* Ge1 Si1 Sn2 (P3m1), 4.5 GPa: PBE volume 26.8 Å³ per atom